DFT (r2SCAN) run on rhombohedral BaCuAl4Si2 [#166] finished: crystallographic density Dx = 3.63 g/cm³, energy relative to the most stable decomposition products = 26 meV atom⁻¹, cohesive energy of the solid = 3.99 eV atom⁻¹, DOS(EF) = 0.22 per eV per atom
DFT (r2SCAN) run on trigonal Ti3Si2B2 [#164] finished: crystallographic density Dx = 4.24 g/cm³, cohesive energy of the solid = 5.88 eV atom⁻¹, DOS(EF) = 0.332 per eV per atom
DFT (r2SCAN) run on tetragonal Co2Ni2Pt [#139] finished: V/N = 12 Å³ per atom
r2SCAN+rVV10 run on monoclinic Lu2Y2C3 [#5] finished: shear modulus = 36 GPa, Young's modulus = 95 GPa
DFT (r2SCAN) run on tetragonal Sc7GaN7 [#123] finished: average surface energy γ_avg of the Wulff particle = 0.70 J m⁻², Wulff area fraction of the main facet family = 63 %, equilibrium morphology flatness = 3.61, crystal elongation from the Wulff construction = 1, equilibrium crystal shape (ECS) sphericity Ψ = 0.68, nanoparticle formation energy (size 5 nm) = -1.850 eV atom⁻¹
DFT (r2SCAN) run on orthorhombic Bi2Mo3O12 [#32] finished: crystallographic density Dx = 4.99 g/cm³, energy relative to the most stable decomposition products = 11 meV atom⁻¹, cohesive energy of the solid = 5.17 eV atom⁻¹ [lab value: Bi2Mo3O12 (monoclinic, P21/c): density = 5.95 g/cm³ (298 K)]
DFT (r2SCAN) run on triclinic SrLa2Sb5Se4S8 [#1] finished: V/N = 27 Å³ per atom
DFT (r2SCAN) run on SrC2-II finished: B0 = 48 GPa
DFT (r2SCAN) run on triclinic Sr21B6N20 [#1], neutral nitrogen monovacancy (VN), N-rich limit finished: defect formation enthalpy ΔHf = 0.5 eV
r2SCAN+U run on monoclinic Y2WMoO6 [#14] finished: B0 = 187 GPa
DFT (r2SCAN) run on hexagonal Al3VN4 [#194] finished: calculated smallest direct gap = 1.57 eV
r2SCAN+rVV10 run on orthorhombic Zn3PbSn2P6 [#43] finished: total (electronic + ionic) dielectric constant ε0 for screening of a point charge = 14.6